We ran r2SCAN + spin-orbit coupling + Boltzmann transport with a constant mean free path on NiHfP [Pnma, No. 62] (at the r2SCAN equilibrium geometry, lattice constants ordered b < a < c) (remark: the same calculation in r2SCAN missed its lab check) and found that its apparent carrier density from the size of the mean Hall coefficient at 295 K is 3.41 ×10²² cm⁻³ and its Hall mobility at 295 K per nm of mean free path is 0.872 cm²/(V s). When Al$_{3}$Hf$_{2}$ [Fdd2, No. 43] (r2SCAN-relaxed structure, c < a < b) is calculated with r2SCAN + spin-orbit coupling + Boltzmann transport with a constant mean free path (remark: the same calculation in r2SCAN missed its lab check), the apparent carrier density from the size of the mean Hall coefficient at 295 K is 1.40 ×10²² cm⁻³ and the Hall mobility at 295 K per nm of mean free path is 2.37 cm²/(V s). When AlVNi$_{2}$ [Fm$\bar{3}$m, No. 225] (r2SCAN-optimized geometry) is calculated with PBEsol + Boltzmann transport with a constant mean free path (remark: the same calculation in r2SCAN missed its lab check; the lattice has imaginary phonons at 295 K in one or more functionals), the apparent carrier density from the size of the mean Hall coefficient at 295 K is 4.57 ×10²² cm⁻³ and the Hall mobility at 295 K per nm of mean free path is 1.33 cm²/(V s). When ZrP (zirconium monophosphide) [Fm$\bar{3}$m, No. 225] (r2SCAN-optimized geometry) is calculated with PBEsol + Boltzmann transport with a constant mean free path (remark: the same calculation in r2SCAN missed its lab check), the apparent carrier density from the size of the mean Hall coefficient at 295 K is 3.45 ×10²² cm⁻³ and the Hall mobility at 295 K per nm of mean free path is 1.88 cm²/(V s). When Cu$_{4}$Nb$_{5}$Si$_{4}$ [I4/m, No. 87] (r2SCAN-optimized geometry) is calculated with r2SCAN + Boltzmann transport with a constant mean free path (remark: this method missed its lab check; the bands' parts of the mean Hall coefficient nearly cancel, so unequal scattering could change even its sign), the apparent carrier density from the size of the mean Hall coefficient at 295 K is 5.41 ×10²² cm⁻³ and the Hall mobility at 295 K per nm of mean free path is 0.408 cm²/(V s). We ran PBEsol + Boltzmann transport with a constant mean free path on B33 TiNi [Cmcm] (r2SCAN structure, axes a < c < b) (remark: the same calculation in r2SCAN missed its lab check) and found that its apparent carrier density from the size of the mean Hall coefficient at 295 K is 5.95 ×10²² cm⁻³ and its Hall mobility at 295 K per nm of mean free path is 0.516 cm²/(V s). When Ru$_{2}$LuSi$_{2}$ [I4/mmm, No. 139] (r2SCAN-optimized geometry) is calculated with LAK + Boltzmann transport with a constant mean free path (remark: the same calculation in r2SCAN missed its lab check), the apparent carrier density from the size of the mean Hall coefficient at 295 K is 4.01 ×10²² cm⁻³ and the Hall mobility at 295 K per nm of mean free path is 1.21 cm²/(V s). When hcp rhenium [P6$_{3}$/mmc, No. 194] (r2SCAN-optimized geometry) is calculated with LAK + Boltzmann transport with a constant mean free path (remark: the same calculation in r2SCAN missed its lab check; the lattice has imaginary phonons at 295 K in one or more functionals), the apparent carrier density from the size of the mean Hall coefficient at 295 K is 12.0 ×10²² cm⁻³ and the Hall mobility at 295 K per nm of mean free path is 0.807 cm²/(V s). When Nb$_{2}$La$_{3}$N$_{6}$ [I4/mmm, No. 139] (r2SCAN-optimized geometry) is calculated with r2SCAN + spin-orbit coupling + Boltzmann transport with a constant mean free path (remark: the same calculation in r2SCAN missed its lab check; so anisotropic that a polycrystal's value can lie far from the mean; numerically unsure, as it hardly conducts in one direction), the apparent carrier density from the size of the mean Hall coefficient at 295 K is 0.360 ×10²² cm⁻³. When InRhY [P$\bar{6}$2m, No. 189] (r2SCAN-optimized geometry) is calculated with HSE06 + Boltzmann transport with a constant mean free path (remark: the same calculation in r2SCAN missed its lab check; so anisotropic that a polycrystal's value can lie far from the mean), the apparent carrier density from the size of the mean Hall coefficient at 295 K is 3.62 ×10²² cm⁻³ and the Hall mobility at 295 K per nm of mean free path is 0.914 cm²/(V s). We ran HSE06 + Boltzmann transport with a constant mean free path on PbZr$_{2}$C [P6$_{3}$/mmc, No. 194] (r2SCAN-optimized geometry) (remark: the same calculation in r2SCAN missed its lab check; so anisotropic that a polycrystal's value can lie far from the mean) and found that its apparent carrier density from the size of the mean Hall coefficient at 295 K is 2.25 ×10²² cm⁻³ and its Hall mobility at 295 K per nm of mean free path is 1.97 cm²/(V s). We ran r2SCAN + Boltzmann transport with a constant mean free path on β-Bi$_{2}$Pd (r2SCAN-optimized geometry) (remark: this method missed its lab check; without dispersion, so weakly bound layers or chains may lie too far apart; the lattice has imaginary phonons at 295 K in one or more functionals) and found that its apparent carrier density from the size of the mean Hall coefficient at 295 K is 2.53 ×10²² cm⁻³ and its Hall mobility at 295 K per nm of mean free path is 1.97 cm²/(V s). We ran r2SCAN + spin-orbit coupling + Boltzmann transport with a constant mean free path on YNi$_{2}$B$_{2}$C (yttrium nickel borocarbide) [I4/mmm, No. 139] (r2SCAN-optimized geometry) (remark: the same calculation in r2SCAN missed its lab check) and found that its apparent carrier density from the size of the mean Hall coefficient at 295 K is 2.47 ×10²² cm⁻³ and its Hall mobility at 295 K per nm of mean free path is 2.51 cm²/(V s). We ran r2SCAN + spin-orbit coupling + Boltzmann transport with a constant mean free path on AlPd$_{5}$I$_{2}$ [I4/mmm, No. 139] (r2SCAN-optimized geometry) (remark: the same calculation in r2SCAN missed its lab check; without dispersion, so weakly bound layers or chains may lie too far apart; so anisotropic that a polycrystal's value can lie far from the mean) and found that its apparent carrier density from the size of the mean Hall coefficient at 295 K is 2.33 ×10²² cm⁻³ and its Hall mobility at 295 K per nm of mean free path is 0.616 cm²/(V s). We ran HSE06 + Boltzmann transport with a constant mean free path on Sr4Bi3 [I-43d] (r2SCAN structure) (remark: the same calculation in r2SCAN missed its lab check; without dispersion, so weakly bound layers or chains may lie too far apart) and found that its apparent carrier density from the size of the mean Hall coefficient at 295 K is 0.381 ×10²² cm⁻³ and its Hall mobility at 295 K per nm of mean free path is 4.05 cm²/(V s). We ran r2SCAN + spin-orbit coupling + Boltzmann transport with a constant mean free path on MoTe2 [P21/m] (r2SCAN structure, axes b < a < c) (remark: the same calculation in r2SCAN missed its lab check; without dispersion, so weakly bound layers or chains may lie too far apart; its Fermi surface is small, so slight doping could change this greatly; so anisotropic that a polycrystal's value can lie far from the mean) and found that its apparent carrier density from the size of the mean Hall coefficient at 295 K is 0.128 ×10²² cm⁻³ and its Hall mobility at 295 K per nm of mean free path is 2.87 cm²/(V s). We ran HSE06 + Boltzmann transport with a constant mean free path on Ga$_{3}$Ni$_{2}$ [P$\bar{3}$m1, No. 164] (r2SCAN-optimized geometry) (remark: the same calculation in r2SCAN missed its lab check) and found that its apparent carrier density from the size of the mean Hall coefficient at 295 K is 3.40 ×10²² cm⁻³ and its Hall mobility at 295 K per nm of mean free path is 1.45 cm²/(V s). We ran HSE06 + Boltzmann transport with a constant mean free path on Au$_{7}$Rb$_{3}$ [Cmmm, No. 65] (structure optimized with r2SCAN, axes chosen so that b > c > a) (remark: the same calculation in r2SCAN missed its lab check; so anisotropic that a polycrystal's value can lie far from the mean) and found that its apparent carrier density from the size of the mean Hall coefficient at 295 K is 5.04 ×10²² cm⁻³ and its Hall mobility at 295 K per nm of mean free path is 0.350 cm²/(V s). When LuNiSn [Pnma] (r2SCAN structure, axes b < a < c) is calculated with LAK + Boltzmann transport with a constant mean free path (remark: the same calculation in r2SCAN missed its lab check), the apparent carrier density from the size of the mean Hall coefficient at 295 K is 2.65 ×10²² cm⁻³ and the Hall mobility at 295 K per nm of mean free path is 1.38 cm²/(V s). We ran LAK + Boltzmann transport with a constant mean free path on Cu$_{5}$Cs$_{2}$Se$_{4}$ [Cmcm, No. 63] (structure optimized with r2SCAN, axes chosen so that b > c > a) (remark: the same calculation in r2SCAN missed its lab check; so anisotropic that a polycrystal's value can lie far from the mean; numerically unsure, as it hardly conducts in one direction) and found that its apparent carrier density from the size of the mean Hall coefficient at 295 K is 0.101 ×10²² cm⁻³. When theta-copper dialuminide [I4/mcm, No. 140] (r2SCAN-optimized geometry) is calculated with HSE06 + Boltzmann transport with a constant mean free path (remark: the same calculation in r2SCAN missed its lab check), the apparent carrier density from the size of the mean Hall coefficient at 295 K is 9.45 ×10²² cm⁻³ and the Hall mobility at 295 K per nm of mean free path is 0.856 cm²/(V s). When AlZnY [P6$_{3}$/mmc, No. 194] (r2SCAN-optimized geometry) is calculated with r2SCAN + spin-orbit coupling + Boltzmann transport with a constant mean free path (remark: the same calculation in r2SCAN missed its lab check), the apparent carrier density from the size of the mean Hall coefficient at 295 K is 3.20 ×10²² cm⁻³ and the Hall mobility at 295 K per nm of mean free path is 1.26 cm²/(V s). When RbAu4In6 [P-6m2] (r2SCAN structure) is calculated with LAK + Boltzmann transport with a constant mean free path (remark: the same calculation in r2SCAN missed its lab check), the apparent carrier density from the size of the mean Hall coefficient at 295 K is 1.77 ×10²² cm⁻³ and the Hall mobility at 295 K per nm of mean free path is 1.99 cm²/(V s). We ran PBEsol + Boltzmann transport with a constant mean free path on NiHf$_{6}$Sb$_{2}$ [P$\bar{6}$2m, No. 189] (r2SCAN-optimized geometry) (remark: the same calculation in r2SCAN missed its lab check; so anisotropic that a polycrystal's value can lie far from the mean) and found that its apparent carrier density from the size of the mean Hall coefficient at 295 K is 0.355 ×10²² cm⁻³. We ran LAK + Boltzmann transport with a constant mean free path on purple plague (gold dialuminide) [Fm$\bar{3}$m, No. 225] (r2SCAN-optimized geometry) (remark: the same calculation in r2SCAN missed its lab check) and found that its apparent carrier density from the size of the mean Hall coefficient at 295 K is 3.17 ×10²² cm⁻³ and its Hall mobility at 295 K per nm of mean free path is 1.93 cm²/(V s). We ran PBEsol + Boltzmann transport with a constant mean free path on CsCl-type LaAg [Pm-3m] (r2SCAN structure) (remark: the same calculation in r2SCAN missed its lab check; the lattice has imaginary phonons at 295 K in one or more functionals) and found that its apparent carrier density from the size of the mean Hall coefficient at 295 K is 13.6 ×10²² cm⁻³ and its Hall mobility at 295 K per nm of mean free path is 0.418 cm²/(V s). We ran LAK + Boltzmann transport with a constant mean free path on Ba7Al4Ge9 [Fmm2] (r2SCAN structure, axes c < a < b) (remark: the same calculation in r2SCAN missed its lab check; so anisotropic that a polycrystal's value can lie far from the mean) and found that its apparent carrier density from the size of the mean Hall coefficient at 295 K is 0.516 ×10²² cm⁻³ and its Hall mobility at 295 K per nm of mean free path is 1.87 cm²/(V s). We ran r2SCAN + Boltzmann transport with a constant mean free path on epsilon-hafnium(II) hydride (r2SCAN-optimized geometry) (remark: this method missed its lab check; the bands' parts of the mean Hall coefficient nearly cancel, so unequal scattering could change even its sign) and found that its apparent carrier density from the size of the mean Hall coefficient at 295 K is 1.60 ×10²² cm⁻³ and its Hall mobility at 295 K per nm of mean free path is 2.09 cm²/(V s). When IrTa [Pmma, No. 51] (r²SCAN geometry, b < c < a setting) is calculated with r2SCAN + spin-orbit coupling + Boltzmann transport with a constant mean free path (remark: the same calculation in r2SCAN missed its lab check), the apparent carrier density from the size of the mean Hall coefficient at 295 K is 101 ×10²² cm⁻³ and the Hall mobility at 295 K per nm of mean free path is 0.0651 cm²/(V s). When Ni$_{2}$GeP [Pbcm, No. 57] (crystal structure from r²SCAN, lattice constants ordered c < b < a) is calculated with PBEsol + Boltzmann transport with a constant mean free path (remark: the same calculation in r2SCAN missed its lab check), the apparent carrier density from the size of the mean Hall coefficient at 295 K is 38.1 ×10²² cm⁻³ and the Hall mobility at 295 K per nm of mean free path is 0.163 cm²/(V s). When D024 Pt$_{3}$Hf [P6$_{3}$/mmc, No. 194] (r2SCAN-optimized geometry) is calculated with LAK + Boltzmann transport with a constant mean free path (remark: the same calculation in r2SCAN missed its lab check), the apparent carrier density from the size of the mean Hall coefficient at 295 K is 0.835 ×10²² cm⁻³ and the Hall mobility at 295 K per nm of mean free path is 1.06 cm²/(V s). We ran PBEsol + Boltzmann transport with a constant mean free path on Tl$_{2}$Sr [P6$_{3}$/mmc, No. 194] (r2SCAN-optimized geometry) (remark: the same calculation in r2SCAN missed its lab check) and found that its apparent carrier density from the size of the mean Hall coefficient at 295 K is 0.314 ×10²² cm⁻³ and its Hall mobility at 295 K per nm of mean free path is 5.57 cm²/(V s).